Calculated properties

With LDA+SOC, we obtain for trigonal SnZrS2Te2 [#156] a computed band gap E_g of 0.00 eV.
With PET-OMat-S (machine-learned potential), we obtain for tetragonal RuIrTiGe [#119] (constrained to the TiIrCoGe lattice) (remark: without LO-TO splitting) a highest optical phonon frequency at Γ of 292 1/cm.
With GGA-PBEsol, we obtain for Sb2Te2Se [P21/m] a lowest optical phonon frequency at Γ (imaginary shown as negative) of 31.05 1/cm.
With r²SCAN, we obtain for tetragonal BeGeN2 [#122] (-0.8% isotropic strain within the (100) plane) a lowest optical phonon frequency at Γ (imaginary shown as negative) of 268.4 1/cm, a directionally averaged lattice thermal conductivity κ_L at room temperature of 78.45 W/m-K, a lattice thermal conductivity κ_⊥ (normal to c) at room temperature of 74.71 W/m-K, a phonon thermal conductivity along the c-axis at room temperature of 85.94 W/m-K and a κ_l,avg (300 K, no isotope scattering) of 95.51 W/m-K.
Calculations on tetragonal V5ZrC6 [#123] with PET-MAD-S 1.6 (machine-learned potential) yield a compression modulus of 229 GPa.
Calculations on tetragonal AuCs5O2S [#123] with LDA yield an electron effective mass of 0.89 m_e.
Calculations on orthorhombic Au3AgBa4As2P2 [#44] with HSE yield a computed band gap E_g of 0.00 eV.
Calculations on orthorhombic Cu3Ba2S5 [#65] (+2% isotropic strain within the (001) plane) with PET-MAD-S 1.6 (machine-learned potential) (remark: without LO-TO splitting) yield a highest optical phonon frequency at Γ of 344 1/cm.
With AM05, we obtain for monoclinic Ag3As11 [#8] (-2% isotropic strain within the (001) plane) a computed smallest valence-to-conduction band gap at the same k-point of 0.478 eV.
With HSE06+D3(BJ), we obtain for orthorhombic GaInTeS2 [#36] a hole effective mass (harmonic mean over directions) of 0.487 m_e, a VRH shear modulus G of 24.08 GPa, an isotropic Young's modulus in the Voigt–Reuss–Hill (VRH) scheme of 60.61 GPa, a highest Gamma-point phonon wavenumber of the calculated cell of 394.9 1/cm, an E_mix (ref. InGaTe3 and InGaS3, both Cmc21) of 4.881 meV/atom and a ν_H of 0.259.
Calculations on tetragonal Au2VTi5 [#115] with r2SCAN+D3(BJ)-ATM yield a formation enthalpy of -0.35 eV per atom.
Calculations on trigonal Cd3MgSeTe3 [#156] (-1.5% [11-20] uniaxial strain) with PET-MAD-S 1.6 (machine-learned potential) yield a lowest optical phonon frequency at Γ (imaginary shown as negative) of 21.74 1/cm.